Computed values

| Crystal | Symmetry | System | Theory | Work function φ [eV] |
|---|---|---|---|---|
| (100)-oriented Sc4Os3In surface | P4/mmm | - | r2SCAN meta-GGA | 3.93 |
| (111)-oriented La2LuThN4 surface | P2/m | - | r2SCAN meta-GGA | 1.46 |
| (100)-oriented ZrHg2 surface | P4/mmm | - | r2SCAN meta-GGA | 3.75 |
| Ni17B8 | Fm-3m | (111) surface, no spin | r2SCAN meta-GGA | 4.48 |